First-principles data

Ge4Si (space group C2/m), (100) surface, 5.8 Å film, hydrogen-capped; WC; E_vac − E_VBM: 4.85 eV
thortveitite-type V₂Cd₂O₇(110), 5.5 Å film; DFT-PBE; surface energy γ: 0.37 J/m2